Computed values

Q: What does PBE+D3(BJ) give for CdI2-type MgBr2 (P-3m1)?
A: The E_form is -1.74 eV per atom.
Experimentally, it has a formation enthalpy of -524 kJ/mol (CdI2 type).

Q: What does PET-MAD-S 1.6 (machine-learned potential) give for ordered Sn0.5Ge0.1Si0.4 (R3m)?
A: The E_form is 0.19 eV per atom.